Calculated properties

HSE06 hybrid DFT gives a vacant silicon site adjacent to boron at the silicon position in β-carborundum (remark: B_Si–v_Si(0) can rearrange into a lower defect; B_Si–v_Si can rearrange into a lower defect) a transition level above valence band (0/-1) of 1.12 eV and a transition level below conduction band (0/-1) of 1.11 eV.

HSE06 hybrid DFT gives a vacant strontium site in orthorhombic SrCaSn intermetallic (space group No. 62) a transition level above valence band (0/-1) of 0.01 eV, a transition level below conduction band (0/-1) of 0.66 eV, a transition level above valence band (-1/-2) of 0.05 eV and a transition level below conduction band (-1/-2) of 0.62 eV.

HSE06 hybrid DFT predicts that a tin antisite on the magnesium site in tetragonal Mg₂SnSiAs₄ (space group No. 82) (position 2a, x/a = 0, y/b = 0, z/c = 0) has a transition level above valence band (+2/+1) of 1.33 eV, a transition level below conduction band (+2/+1) of 0.56 eV, a transition level above valence band (+1/0) of 1.40 eV and a transition level below conduction band (+1/0) of 0.49 eV.

DD-RSH-CAM gives tellurium at the antimony position in half-Heusler TbPtSb (remark: further charges may be stable; 4f levels left out) a transition level above valence band (+1/0) of 0.69 eV and a transition level below conduction band (+1/0) of 0.00 eV.

DD-RSH-CAM predicts that an interstitial hydrogen atom in tetragonal scheelite bismuth vanadium tetraoxide has a transition level above valence band (+1/0) of 1.67 eV and a transition level below conduction band (+1/0) of 2.23 eV.

HSE06 hybrid DFT gives Ge on La's site next to Zr on La's site in hexagonal La2O3 (space group P-3m1) (remark: the host may rearrange around Ge_La–Zr_La(+3)) a transition level above valence band (+3/+2) of 0.40 eV and a transition level below conduction band (+3/+2) of 4.91 eV.

r2SCAN with HSE06 band edges gives an interstitial hydrogen atom in argyrodite Ag₈GeS₆ a transition level above valence band (+1/0) of 1.52 eV and a transition level below conduction band (+1/0) of 0.01 eV.

r2SCAN+rVV10 with HSE06 band edges predicts that lithium at the cadmium position in cubic cadmium beryllium selenide Cd₃BeSe₄ (space group No. 215) (remark: further charges may be stable) has a transition level above valence band (0/-1) of 0.32 eV and a transition level below conduction band (0/-1) of 1.80 eV.